Calculations on the Ca_{Al} defect in wurtzite aluminum nitride in P6_3mc (charge 0, spin 1/2, about Cs symmetry, nucleus: Al with 4 N at 1.88 to 1.90 Å, 3.28 Å from the atom with the most spin, mean of 2 alike) with hybrid DFT (HSE06) yield a ²⁷Al quadrupolar coupling constant of 2.53 MHz, an electric field gradient asymmetry parameter of 0.69 and a N↑ − N↓ in the atom's Voronoi cell of -0.001 electrons.